GGA-PBEsol gives Nb₃Ru [Fm3̄m] a volume of 16.3 Å3/atom.
PET-OMat-S (machine-learned potential) gives Sc₃Ru₂Si [P4/mmm] a volume of 16.9 Å3/atom.
AM05 predicts that Ti2MnVPt4 [Cmmm] (remark: doubtful) has a total magnetic moment per atom of 0.33 μB/atom.
GGA-PBEsol gives Sr4BiMoH4 [Cmmm] (remark: doubtful: the cell and its end members may not have kept one structure) an energy relative to the composition-weighted average of Sr₂BiH₂ and Sr₂MoH₂ in their I4/mmm forms of -19.03 meV/atom.
N12 gives cubic SnO₂ [Pa3̄] (+0.5% axial strain in the [111] direction) an elastic strain energy of 0.208 meV/atom and a uniaxial tensile stress (negative in compression) of 1.493 GPa.
GGA-PBEsol gives Pt₂CuAl₄ [P4/mmm] an electronic DOS in a window of about ±0.2 eV centered on the Fermi energy of 0.295 states/eV per atom, a Hill-averaged shear modulus GH of 51.80 GPa, a polycrystalline Young's modulus (Hill) of 139.9 GPa, an elastic stiffness coefficient c11 of 249.5 GPa, an elastic stiffness coefficient c12 of 75.20 GPa and an elastic stiffness coefficient c13 of 140.1 GPa.
GGA-PBEsol predicts that ordered Zr₀.₇₅Hf₀.₂₅Al₂ [P3m1] has an electronic DOS in a window of about ±0.4 eV centered on the Fermi energy of 0.373 states/eV per atom, a Hill-averaged shear modulus GH of 94.26 GPa, a polycrystalline Young's modulus (Hill) of 224.5 GPa, an elastic stiffness coefficient c11 of 256.8 GPa, an elastic stiffness coefficient c12 of 53.24 GPa and an elastic stiffness coefficient c13 of 59.11 GPa.
r²SCAN predicts that ordered In₀.₅Ga₀.₅As [Cm] (+1.5% equibiaxial strain in (001), other strain components zero) (remark: without LO-TO splitting) has a maximum zone-center phonon frequency (no LO-TO splitting) of 242 cm⁻¹.
MACE-MPA-0 (machine-learned potential) gives NiInCu₂ [I4̄m2] a volume of 13.8 Å3/atom.
HSE predicts that ZrW₂Si₂ [P4/mbm] (constrained to the ZrTa₂Si₂ lattice) has a calculated energy band gap of 0.00 eV.
MACE-MPA-0 (machine-learned potential) predicts that Mg₂Pd₃Zn [P4/mmm] (remark: doubtful: it relaxed to a cell whose proportions differ from the given one's by over 8%) has an elastic stiffness coefficient c44 of 61.88 GPa, a polycrystalline Poisson's ratio ν (Hill average) of 0.347, a longitudinal sound speed in the polycrystalline material of 4.293 km/s, a transverse acoustic velocity vT in polycrystalline form of 2.078 km/s and an elastic-constant Debye temperature TD of 278.9 K.
r2SCAN+rVV10 predicts that Pb₃Bi₂Se₆ [R3̄m] has an electron effective mass m* of 0.19 m0.
HSE predicts that Mg2Hf2Ti [I4/mmm] has a calculated energy band gap of 0.00 eV.
BLYP predicts that L21 ScCu₂In has an electronic DOS in a window of about ±0.2 eV centered on the Fermi energy of 0.409 states/eV per atom and an average Fermi velocity of 5.899 10⁵ m/s.
SOGGA11 gives ordered Mg₂Sn₀.₅Si₀.₅O₄ [F4̄3m] a formation enthalpy of -2.08 eV atom⁻¹.
MACE-MPA-0 (machine-learned potential) predicts that MoNb₅N₆ [P6̄m2] has an incompressibility of 328 GPa.
SevenNet-0 (machine-learned potential) predicts that Ba4CuAuO4Cl2 [C2/m] has a formation enthalpy of -2.16 eV atom⁻¹.
r²SCAN predicts that ordered CaInI₁.₅Cl₁.₅ [Cm] (remark: doubtful) has a hole effective mass (harmonic mean over directions) of 0.990 m0.
MVS predicts that LaZrTaO₆ [P3̄1c] (constrained to the LaTiTaO₆ lattice) has a calculated minimum direct energy gap of 5.120 eV.
r²SCAN predicts that LaNi₃Cu₂ [Cmmm] has an electron-phonon coupling parameter of 0.230 and a conduction-electron mean free path at 300 K of 8.402 nm.
HSE gives VW₃ [Immm] an electronic DOS in a window of about ±0.2 eV centered on the Fermi energy of 0.328 states/eV per atom and an average Fermi velocity of 8.087 10⁵ m/s.
MACE-MPA-0 (machine-learned potential) predicts that SrMgS4 [I222] (remark: without LO-TO splitting) has a maximum zone-center phonon frequency (no LO-TO splitting) of 440 cm⁻¹.
r²SCAN predicts that Ca4AsP11 [P1] (+1% biaxial strain in the (100) plane) has an ε(0) of 17.8.
rev-vdW-DF2 gives ordered BaS₀.₇₅Te₀.₂₅ [Pmmm] a volume of 36.0 Å3/atom.